Compound  Symmetry  Method  300 K nanowire resistivity for a square cross section 8 nm on a side [uOhm cm]
AgAs3 (silver arsenide)  R-3m, rhombohedral  PBEsol  29.7